Computed values

## bare Ru(0001) vs. a-HfO2 (6.7 OH/nm²), initial uptake of HfCl4 after the inhibitor (dimethylamino)trimethylsilane (100 Pa; a layer with a one-molecule gap in each cell wherever it stays), precursor pressure at the surface 10 Pa
transition-state theory on r2SCAN+rVV10 (no better than guessing on published processes) results
remark: this method missed its lab check on sticking probabilities; first steps on ideal surfaces, not a film's selectivity; one patch of a glass that a learned potential made; this approach missed its lab check on selectivity; uptake on HfO2 may be too high; uptake on Ru(0001) may be too high
decadic logarithm of the uptake rate ratio r(Ru(0001))/r(HfO2) at 150 °C: 0.0
decadic logarithm of the uptake rate ratio r(Ru(0001))/r(HfO2) at 250 °C: 0.0